Calculated properties

With PET-OMAD-S (machine-learned potential), we obtain for tetragonal Nb₃Mo₂Rh intermetallic (P4/mmm, #123) (remark: without LO-TO splitting) a highest optical phonon frequency at Γ of 252 cm⁻¹.